## phosphorus(III) iodide in R-3, no. 148, -1.5% uniaxial strain along [1-100], other dimensions held
HSE06 results
calculated band gap: 2.64 eV

## AuGaO3 in C2/c
PBE results
mean electron effective mass: 0.98 electron masses

## MnCoB in Fmmm, no. 69
PBE results
density of states within about 0.2 eV of the Fermi level: 0.824 states/eV per atom
spin polarisation near the Fermi level: 9.42 %
largest spin moment on one atom: 1.209 μB

## ScIn2AlO6 in R3, no. 146
SevenNet-l3i5 (machine-learned potential) results
formation energy: -2.36 eV per atom

## SnGeSeS3 in P1, no. 1, -1.5% uniaxial strain along [001], other dimensions held
PBE results
mean electron effective mass: 0.31 electron masses

## NaCl-type silver monochloride, +1.5% uniaxial strain along [110], other dimensions held
GFN1-xTB (tight binding) results
energy relative to the unstrained cell: 1.132 meV/atom
uniaxial stress, positive in tension: 1.093 GPa

## CaCu3Ru4O12 in Im-3
SevenNet-l3i5 (machine-learned potential) results
formation energy: -1.05 eV per atom

## GeSiO4 in Cmmm, +3% biaxial strain in the (001) plane
GW (G0W0 from LDA) results
calculated smallest direct gap: 5.032 eV